DFT results

Task: estimate the PET-MAD-S 1.6 (machine-learned potential) result for Zr substituting for Nb in Ti3NbAl2C2 (space group No. 156) (1-in-4 replacement).
Answer: substitution energy 0.03 eV